First-principles data

According to r2SCAN ΔSCF, an In atom (neighbours O at 2.03, 2.08, 2.10 and 2.44 Å; H at 1.78 Å; nearest metal Zn at 2.90 Å; 1.78 Å from the defect) at an O vacancy holding one H (charge +1; as H on metal; the missing O was bonded to 1 In, 1 Ga and 1 Zn; nearest metals Zn at 1.8 Å, Ga at 2.2 Å, In at 2.2 Å, Ga at 3.2 Å and Zn at 3.7 Å) in low-density a-InGaZnO4 model with ρ = 4.75 g·cm⁻³ (remark: not checked against measurements; a learned potential made the glass; without the cell's charged background, about 0.2 eV higher per unit of positive charge) has a core-level In 3d binding-energy shift (relative to its element's mean in the defect-free film) of 0.23 eV. According to transition-state theory on rev-vdW-DF2//r2SCAN+rVV10, the reaction OH* + Si(nBu)(OH)3 → C4H11O3Si* + H2O (Si(nBu)(OH)3 = butyltrihydroxysilane) on a-SiO2 slab with 4.1 surface OH per nm² (1.45 nm² surface unit cell, gas-phase pressure of 10 Pa) (remark: this method missed its lab check on sticking probabilities; one patch of a glass that a learned potential made; the reference surface relaxed to a lower form; the slab has a lower form; with estimated vibrations) has a log10 of the reverse rate constant in s⁻¹ (250 °C) of 6.1 and a log10 of the reaction probability per collision (250 °C) of -6.5. According to HSE06-D3(BJ)//r2SCAN+rVV10, the reaction O-H* + SiMe2(nBu)(NMe2) → O-SiMe2(nBu)* + HNMe2 (SiMe2(nBu)(NMe2) = butyl(dimethylamino)dimethylsilane) on amorphous HfO2 with 6.7 OH per nm² (1.19 nm² cell) (remark: not checked against measurements; one patch of a glass that a learned potential made) has a reaction energy (from the separated reactants to the adsorbed products) of -2.25 eV, a reaction energy (from the separated reactants to the separated products) of -1.32 eV and a desorption energy of the gaseous product of 0.93 eV. At the DD-PBE0 on HSE06 geometries level, substitutional Ag in Si-I (charge 0, spin 1/2, about Cs symmetry, nucleus: Si with 4 Si at 2.35 to 2.36 Å, 3.78 Å from the atom with the most spin, mean of 4 alike) (remark: not the lowest state that a search found; not HSE06's ground state; may be spin-contaminated; sensitive to the k-mesh; rough, as it's sensitive to the k-mesh; the isotropic part lacks core polarization) shows an isotropic ²⁹Si hyperfine coupling a of -18.9 MHz and an axial ²⁹Si hyperfine coupling b (A∥ = a + 2b) of -4.28 MHz. According to rev-vdW-DF2, the Ru(CH2CHCH2)/Ru(0001) adsorption system has a net Bader charge on the adsorbate of 0.07 e, a work function change on adsorption (one adsorbate per 1.02 nm²) of -0.65 eV and a highest harmonic wavenumber of the adsorbate of 3123 cm-1. At the DFT-r2SCAN level, a Σ = 83 (119) symmetric tilt grain boundary about the [1-10] axis in fcc Cu (remark: this method missed its lab check; may depend on the cell's size) shows a grain boundary energy of 0.722 J/m² and an excess volume per area of 0.18 Å. According to HSE06 ΔSCF on r2SCAN+rVV10 geometries, an O atom (in OH; bonded to H, and to Si of the surface; donating an H bond to O) of reacted O2 (split into 2 × OH (with H from the slab, on Si)) on (0001) face of SiC (4H polytype) in which every outermost silicon atom carries one hydrogen atom (at a coverage of 1.02/nm²) (remark: not checked against measurements; other products may be lower) has a core-level O 1s binding-energy shift (relative to O bonded to 2 H in gaseous H2O) of -2.99 eV. According to RPBE on rescaled r2SCAN geometries, a freestanding [111]-oriented nanowire, 0.81 nm in diameter, of AlRu [Pm-3m] (Al10Ru10 per period, 20 atoms in total) (remark: functionals differ widely on its moments) has a density of states at the Fermi level of 0.910 states/(eV atom). At the transition-state theory on optB88-vdW//r2SCAN+rVV10 level, the reaction MoO2Cl2 → MoO2Cl* + Cl* on bare Mo(110) (1.12 nm² cell, gas at 10 Pa) (remark: r2SCAN+rVV10 missed its lab check on sticking probabilities; a structure isn't fully relaxed; an upper limit; no saddle was found; other bonds change too; the adsorbed molecule has a nearly broken bond) shows a log10 of the net rate per site in s⁻¹, ignoring competing reactions (150 °C) of 4.3, a log10 of the net rate per site in s⁻¹, ignoring competing reactions (250 °C) of 4.2, a log10 of the net rate per site in s⁻¹, ignoring competing reactions (350 °C) of 4.2 and a log10 of the net rate per site in s⁻¹, ignoring competing reactions (450 °C) of 4.1. At the HSE06-D3(BJ)//r2SCAN+rVV10 level, the reaction O-H* + AlMe2(OiPr) → O-AlMe2* + iPrOH (AlMe2(OiPr) = isopropoxodimethylaluminium) at a full inhibitor layer of (dimethylamino)trimethylsilane (bound by SiMe3(NMe2) + H* → SiC3H9* + C2H7N; 2.7 per nm²) on a-Al2O3 slab with 7.2 surface OH per nm² (surface cell area 1.11 nm²) (remark: not checked against measurements; one patch of a glass that a learned potential made; the slab has a lower form; the top may be a constrained point on the way into the layer) shows a transition-state energy (relative to the separated reactants) of -0.35 eV and a shift of the transition-state energy by the inhibitor (inhibited less uninhibited surface, each at its best site) of 2.07 eV. According to DD-PBE0 on r2SCAN geometries, an extra In atom in amorphous SiO2 of ordinary density, built by bond switching (charge +1, Fermi level at mid-gap, mean over cells' lowest sites) (remark: not checked against measurements; the glass is a bond-switching model) has a solution energy (against a free In atom) of -2.39 eV. According to DFT-PBEsol, TiO2:Sr,F (rutile, 1 Sr_Ti + 2 F_O in 8 f.u.) (most stable configuration found, fully relaxed cell, orthorhombic Imm2, parent rutile axes with a ≤ b) (remark: the same calculation in r2SCAN+rVV10 missed its lab check; undoped rutile TiO2 comes out much too soft) has a soft-mode frequency along a of 209 cm-1, a soft-mode frequency along b of 209 cm-1, a soft-mode frequency along c of 107 cm-1, a soft-mode share of the ionic permittivity along a of 0.48, a soft-mode share of the ionic permittivity along b of 0.48 and a soft-mode share of the ionic permittivity along c of 0.12. At the transition-state theory on rev-vdW-DF2//r2SCAN+rVV10 level, bis(cyclopentadienyl)dimethylhafnium adsorbed on a full inhibitor layer of (dimethylamino)trimethylsilane (bound by SiMe3(NMe2) → SiC5H14N* + ½ H2; 2.0 per nm²) on bare W(110) surface (surface cell area 1.48 nm²) (remark: not checked against measurements; with estimated vibrations) shows a log10 of the rate constant of molecular desorption in s⁻¹ (150 °C) of 12.3. At the DFT-r2SCAN level, vacancy-mediated migration of Ni in MoN [Pnma] (replacing molybdenum, paired with a molybdenum vacancy, with b < c < a) shows a Bader charge of Ni (in the lowest state) of 0.78 e, a magnetic moment of Ni (in the lowest state) of 0.0 μB, a relaxation volume (in the lowest state) of -5.8 Å³ and a shortest Ni-N distance (in the lowest state) of 1.84 Å. According to ωB97M-V/SMD//B3LYP-D4 with no outer waters, aqueous [TiO(C2H2O4)(H2O)4]²⁺ (distorted octahedral, singlet, ligand bound by 1 carboxyl O, protonated at carboxyl O ×2; ligand, in any protonation state: oxalate) has a HOMO energy of -11.829 eV, a LUMO energy (may be a diffuse state) of -0.268 eV, a continuum solvation energy of -903.1 kJ/mol and a dipole moment (about the center of mass) of 7.58 D. According to r2SCAN + Landauer transport, the Σ19 (331)[1-10] symmetric tilt grain boundary in L12 Al3Sc (remark: this method missed its lab check on pure metals' clean boundaries) has a specific resistance of 1.67 fΩ m², a mean electron reflection probability of 48.5 % and a Landauer conductance per area of 0.2899 ×10¹⁵ S/m². At the DFT-PBEsol level, H diffusing interstitially in zinc blende Si0.5Ge0.5 [F-43m] (an ordered alloy, path: the lowest for long-range travel, charge +1) (remark: not checked against measurements) shows a migration barrier of 0.45 eV, a migration volume (positive if pressure raises the barrier) of -5.9 Å³, a slope of the migration barrier with tensile biaxial strain in the (001) plane (minimum over orientations) of 28 meV/%, a slope of the migration barrier with tensile biaxial strain in the (001) plane (maximum over orientations) of 42 meV/%, a slope of the migration barrier with tensile strain under uniaxial stress along [110] (minimum over orientations) of 2 meV/% and a slope of the migration barrier with tensile strain under uniaxial stress along [110] (maximum over orientations) of 24 meV/%. At the DFT-r2SCAN level, an O atom (bonded to 1 In and 3 Zn; 3.68 Å from the defect) at an O vacancy (charge +2; the missing O was bonded to 4 Zn; nearest metals Zn at 1.7 Å, Zn at 2.1 Å, Zn at 2.9 Å, Zn at 2.9 Å and Zn at 3.0 Å) in a-In-Zn-O (cation ratio In:Zn = 1:5) (remark: such values missed their lab check; a learned potential made the glass) shows a quadrupole coupling C_Q of ¹⁷O of 4.31 MHz and a field-gradient asymmetry η of 0.38.